Crystal	System	Theory	Remark	Result
H-terminated Si(100)-(2×1) (one H per dimer atom)	band of the bend of CH bonded to two C (the lower in wavenumber of 2 such; 2 modes per cell) at the reacting site after the step Si-H* + Ir(acac)3 → Si-Ir(acac)2* + Hacac, 1.2 nm² cell	PBEsol	not checked against measurements; the product may have lower forms	infrared intensity (per cell, field normal to the surface) 17 km/mol
amorphous SiO2 with 4.1 OH per nm²	band of the torsion of OH bonded to Si (mixed with the motion of the slab's own bonds; skeletal bend at Si bonded to four O; one mode per cell) at the reacting site after the step O-H* + SiMe3(NEt2) → O-SiMe2(NEt2)* + CH4, 1.5 nm² cell	rev-vdW-DF2	not checked against measurements; one small patch, and a learned potential made the glass; the product may have lower forms; less sure, as it couples to atoms that were held	infrared intensity (per cell, field normal to the surface) 0.0 km/mol
amorphous InGaZnO4 surface with 6.9 OH groups per nm²	band of the Ga-O stretch of O bonded to Ga and Si (one mode per cell) at the reacting site after the step O-SiH2(NEt2)* + H2O → O-SiH2(OH)* + HNEt2 (earlier: SiH2(NEt2)2 binds at O-H and loses NEt2 as HNEt2), 1.2 nm² cell	rev-vdW-DF2	not checked against measurements; one small patch, and a learned potential made the glass; the product may have lower forms	infrared intensity (per cell, field normal to the surface) 5.2 km/mol
aminated m-HfO2(001) carrying 3.8 μ2-NH2 and 3.8 μ2-OH per nm²	band of the scissor of NH2 bonded to two Hf (2 modes per cell) at the reacting site after the step N-H* + HfCl4 → N-HfCl3* + HCl, 1.1 nm² cell	PBEsol	not checked against measurements; the product may have lower forms	infrared intensity (per cell, field normal to the surface) 24 km/mol
β-Si3N4(0001) with NH2 and NH coverages of 6.0 and 6.0 nm⁻²	band of the Si-N stretch of NH2 bonded to Si (mixed with the motion of the slab's own bonds; 6 modes per cell) at the reacting site before the step N-H* + HfBr4 → N-HfBr3* + HBr, 1.5 nm² cell	PBEsol	not checked against measurements; rough, from few k-points	infrared intensity (per cell, summed over both in-plane directions) 380 km/mol
clean Ru(0001)	band of the symmetric N-C stretch of CH3 bonded to N (5 modes per cell) at the reacting site after the step Ta(NMe2)5 → Ta(NMe2)4* + NMe2*, 1.0 nm² cell	PBEsol	not checked against measurements; another conformer than in r2SCAN+rVV10; the product may have lower forms	infrared intensity (per cell, field normal to the surface) 52 km/mol
AlN(10-10) surface with each top-layer Al capped by one OH and each top-layer N by one H	band of the antisymmetric Si-C stretch of CH3 bonded to Si (mixed with the rock of CH3 bonded to Si; 2 modes per cell) at the reacting site after the step O-H* + SiMe3(NMe2) → O-SiMe3* + HNMe2, 0.9 nm² cell	PBEsol	not checked against measurements; the product may have lower forms	infrared intensity (per cell, field normal to the surface) 0.0 km/mol
Mo(110) covered by half a monolayer of O in 3-fold hollow sites with (2×1) periodicity	band of the symmetric Mo-N stretch of N bonded to two C and two Mo (mixed with the torsion of CH3 bonded to N; motion of the slab's own bonds; one mode per cell) at the reacting site after the step SiMe3(NMe2) → SiMe3* + NMe2*, 1.1 nm² cell	PBEsol	not checked against measurements; the product may have lower forms; less sure, as it couples to atoms that were held	infrared intensity (per cell, field normal to the surface) 0.6 km/mol
hydroxylated α-Al2O3(0001) (15.3 bridging OH/nm²)	band of the wag of CH2 bonded to C and Si (mixed with the rock of CH3 bonded to C; twist of CH2 bonded to C and Si; 2 modes per cell) at the reacting site after the step O-H* + Si(nPr)Cl3 → O-Si(nPr)Cl2* + HCl, 1.4 nm² cell	PBEsol	not checked against measurements; the product may have lower forms	infrared intensity (per cell, field normal to the surface) 6.7 km/mol
clean Rh(111)	band of the C-O stretch of CO bonded to Ni and Rh (2 modes per cell) at the reacting site after the step Ni(CO)4 → Ni(CO)3* + CO*, 1.0 nm² cell	PBEsol	not checked against measurements; the product may have lower forms	infrared intensity (per cell, field normal to the surface) 84 km/mol